Simulation summary

formula, symmetry, case, method, remark, result
Zr2As3Se, "P4mm, tetragonal", "S_Se, 1 out of 4", DFT (r2SCAN), -, density of states N(E) averaged over approximately EF ± 0.4 eV 0.209 states/eV per atom
HfTiO4, I41md, "(110) surface, 7.1 Å film", DFT (PBEsol), -, electron affinity χ 5.08 eV
BiSb3Se2Te4, "Cm, monoclinic", "nanosheet, thickness 1 layer", PBE+D4, -, electron affinity χ 4.29 eV
WO3, Pm-3m, "neutral H interstitial, 32-atom cell", DFT (PBE), -, total spin magnetic moment of the cell 0.996 μ_B; max. atomic spin moment ms 0.264 μ_B
InAu2Bi, "P-6m2, hexagonal", "Cd_In, 1 out of 8", DFT (PBEsol), doubtful, density of states N(E) averaged over approximately EF ± 0.4 eV 0.323 states/eV per atom
CsBaI3(010) surface, "Pnma, orthorhombic", 7.9 Å thick film, DFT (PBEsol), -, E_vac − E_VBM 5.49 eV
SnGeSSe, Pmc21, "sheet, 3 layers", DFT (PBE), -, electron effective mass 0.41 mₑ
cadmium indium sulfide (CdIn2S4), "Ama2, orthorhombic", "Ge_In (site 1 of 2), 1 out of 8", rev-vdW-DF2, -, calculated E_LUMO − E_HOMO 0.000 eV
rock-salt SrO, Fm-3m, "(110) surface, 3.6 Å film", PET-MAD-S 1.6+D3(BJ) (machine-learned potential), -, surface energy 1.20 J/m^2
SnGe3Te4, "Cm, monoclinic", "V_Te^0 (site 2 of 3), simulation box of 24 atoms", BLYP, -, calculated E_LUMO − E_HOMO 0.000 eV
HfTiN2(10-10) surface, "P-3m1, trigonal", 7.9 Å thick film, DFT (r2SCAN), -, density of states N(E) averaged over approximately EF ± 0.2 eV 0.370 states/eV per atom
GaPSe4, "I-4, tetragonal", -, DFT (PBEsol), doubtful: it includes the strain energy of another functional's geometry, formation energy -0.25 eV atom⁻¹
CoAg2Cu, C2/m, "(010) surface, 6.7 Å film", PW91, -, density of states N(E) averaged over approximately EF ± 0.2 eV 0.777 states/eV per atom; near-EF spin polarization -68.84 %; max. atomic spin moment ms 1.849 μ_B
KRbMg4As2S2, C222, -, DFT (PBE), -, highest zone-center phonon frequency of the computed cell 396.8 cm⁻¹; alloy formation enthalpy from the I-4m2 parent compounds RbMg2AsS and KMg2AsS 1.575 meV atom⁻¹
zirconium ditelluride (ZrTe2), "P-3m1, trigonal", "Br_Te, doped with 25% bromine and biaxially strained by -0.75% in the (0001) plane", LDA+SOC, -, density of states N(E) averaged over approximately EF ± 0.4 eV 0.504 states/eV per atom
GaAlNP, "Pmn2_1, orthorhombic", -, hybrid DFT (HSE06), -, calculated E_gap 0.53 eV